LAK ΔSCF on r2SCAN geometries predicts that an O atom (neighbours Ga at 1.85 Å (which has 4 O), Zn at 2.04 Å (3 O), Zn at 2.05 Å (5 O), In at 2.14 Å (5 O)) in amorphous InGaZnO4 of low density (5.53 g/cm³) (defect-free, quenched sample 3) (remark: not checked against measurements; a learned potential made the glass) has a ΔE$_{B}$(O 1s) with respect to the pristine-film O average of 0.60 eV.